DFT results

| compound | functional | H-Ge distance (broken bond, in the product) [Å] | H-Ge Mayer bond order (broken bond, in the product) | H-O distance (new bond in the product) [Å] | H-O Mayer bond order (new bond in the product) | Ge-O distance (new bond in the product) [Å] | Ge-O Mayer bond order (new bond in the product) |
|---|---|---|---|---|---|---|---|
| gas-phase addition reaction of MoO$_{2}$Cl$_{2}$ with GeH$_{4}$ giving Mo(GeH$_{3}$O)(OH)Cl$_{2}$ | ωB97X-D3(BJ) | 4.89 | 0.00 | 0.97 | 0.94 | 1.81 | 0.83 |